D022 NbAl3, Sc incorporated on the Nb sublattice (Sc(Nb)), with 11.1% scandium by rev-vdW-DF2 → density of states within about 0.4 eV of the Fermi level 0.230 states/eV per atom
rhombohedral Y8Si3Te3Se (space group R-3m), neutral Se-on-Si antisite defect (Se(Si)), 30-atom cell, chemical potentials of the pure elements by HSE06 (remark: doubtful: it includes the strain energy of another functional's geometry) → formation energy -2.1 eV
orthorhombic CoPt2Ni (space group Pmm2), (110)-oriented surface, 6.5 Å thin film by PBEsol → work function 5.5 eV
trigonal ZrPdTe4 (space group P-3m1) by PBEsol+SOC → density of states within about 0.4 eV of the Fermi level 0.487 states/eV per atom
LuScCF2 (space group C2/m) by BEEF-vdW (remark: doubtful) → hole mass (harmonic mean over directions) 1.026 m_e
hexagonal NbAu2 (space group P6/mmm), (11-20)-oriented surface, 6.9 Å thin film by rev-vdW-DF2 → work function 5.4 eV
orthorhombic CaScNi2Al4 (space group Amm2) by PET-OMat-S (machine-learned potential) → lowest optical phonon at the zone centre (negative if imaginary) 141.4 cm⁻¹
monoclinic B3NPAs (space group Cm), neutral N-on-As antisite defect (N(As)), 24 atoms per supercell by HISS → density of states within about 0.4 eV of the Fermi level 0.006 states/eV per atom
monoclinic Y4NiRu3Ga (space group Cm) by HSEsol (remark: doubtful: it includes the strain energy of another functional's geometry) → energy of mixing from Y4Ni4Ga and Y4Ru4Ga in the C2/m structure -10.31 meV/atom
trigonal TaB2 (space group P-3m1), Ga incorporated on the Ta sublattice (Ga(Ta)), site fraction 1/18 by LDA → density of states within about 0.4 eV of the Fermi level 0.320 states/eV per atom
KTlO (space group C2/m), (010) surface, 3.6 Å film by r2SCAN → electron affinity 2.2 eV
wolframite-type NiMoO4, Mn incorporated on the Ni sublattice (Mn(Ni)), site fraction 1/4 by r2SCAN (remark: not the ground state) → net spin moment of the cell 11 μB, largest spin moment on one atom 4.086 μB
Pt4Al5In (space group Cm) by r2SCAN → volume 17 Å³/atom
W2MoS4Te2 (space group Cm) by SG4 → mean electron effective mass 0.62 m_e
hexagonal Zr3PtPd2Al3 (space group P-62m) by r2SCAN+SOC → volume 18 Å³/atom
Ca2Ir2GaSi (space group P4mm), neutral H interstitial, 24-atom cell by r2SCAN → density of states within about 0.4 eV of the Fermi level 0.326 states/eV per atom
Ti4Ru5Ga (space group P4/mmm) by PBEsol (remark: without LO-TO splitting) → highest zone-center phonon frequency 376 cm-1
rhombohedral YAgAl4Ge2 (space group R-3m), (11-20)-oriented surface, 8.4 Å thin film by PBEsol → calculated band gap 0.0 eV
Cu3In (space group P63/mmc), (0001) surface, 6.4 Å film by HSE06 → density of states within about 0.2 eV of the Fermi level 0.309 states/eV per atom
orthorhombic Hf4Al3 (space group Cmmm), neutral C interstitial (C(i)), supercell of 28 atoms, under aluminum-rich conditions by r2SCAN (remark: doubtful) → formation energy 1.2 eV
tetragonal YPtAg2 (space group I4/mmm), In incorporated on the Ag sublattice (In(Ag)), site fraction 1/18 by r2SCAN → substitution energy 0.0 eV
monoclinic MnNi2S6 (space group C2/m) by rVV10 → net magnetic moment 0.3 μB/atom
tetragonal Sr2SnGe2 (space group P4/mbm), neutral Ge-on-Sn antisite defect (Ge(Sn)), 30 atoms per supercell by r2SCAN (remark: doubtful: the cell's symmetry or starting geometry may have kept it from a lower structure) → density of states within about 0.4 eV of the Fermi level 0.433 states/eV per atom
tetragonal Rb2CdF4 (space group I4/mmm), (001)-oriented surface, 20.7 Å thin film by LDA+SOC → calculated smallest direct gap 4.326 eV
monoclinic Nb2Mo2S3Se5 (space group Cm), atomically thin sheet, 2 ML by r2SCAN+D3(BJ) (remark: doubtful) → ionization energy 5.8 eV
D019 Ti3In by PBEsol → density of states within about 0.4 eV of the Fermi level 1.239 states/eV per atom
LaRhPF (space group P4/nmm) by SG4 → density of states within about 0.2 eV of the Fermi level 0.393 states/eV per atom
monoclinic Y2RhSi2 (space group C2/m), (010)-oriented surface, 8.3 Å thin film by WC → density of states within about 0.2 eV of the Fermi level 0.756 states/eV per atom
tetragonal perovskite CsSrCl3, (100)-oriented surface, 3.9 Å thin film by HSE12s → calculated band gap 5.5 eV
monoclinic Ca5ZnO6 (space group C2/m), Bi incorporated on the Ca sublattice (Bi(Ca)) (site 3 of 3), site fraction 1/20 by MACE-MPA-0 (machine-learned potential) → substitution energy 4.3 eV
orthorhombic Si3C2Ge (space group C222), neutral Ge-on-Si antisite defect (Ge(Si)) (next to 3 C and 1 Ge), 24-atom cell, chemical potentials of the pure elements by PET-MAD-S 1.6 (machine-learned potential) → formation energy 0.8 eV
rhombohedral Ca2Rh3Al (space group R-3m), neutral Rh-on-Al antisite defect (Rh(Al)), 24-atom cell, chemical potentials of the pure elements by r2SCAN → formation energy 1.4 eV